InGaZnO<sub>4</sub> quenched into the amorphous state at 3 K ps⁻¹, O atom (bonded to 2 In, 1 Ga and 1 Zn; 2.90 Å from the defect) at an O vacancy (charge +2; the missing O was bonded to 3 In and 1 Zn; nearest metals In at 2.2 Å, In at 2.3 Å, In at 2.6 Å, Zn at 2.7 Å and Ga at 3.1 Å)
functional: DFT (r2SCAN)
remark: such values missed their lab check; a learned potential made the glass
¹⁷O quadrupole coupling C_Q (eQV_zz/h): 2.13 MHz
quadrupole asymmetry parameter η: 0.26